Simulation summary

[MACE-MPA-0 (machine-learned potential)] HfZrTiSiO8 in Imm2: E_form = -3.2 eV/atom
[WC] Al2CTe in R3m (remark: doubtful: it includes the strain energy of another functional's geometry): E_form = 0.1 eV/atom